DFT results

Task: estimate the DFT-PBEsol result for diffusion of the N vacancy along the Σ9 (221)[1-10] symmetric tilt grain boundary in rock-salt TiN (remark: not checked against measurements).
Answer: segregation energy relative to the same defect in bulk TiN (negative = favourable) -0.26 eV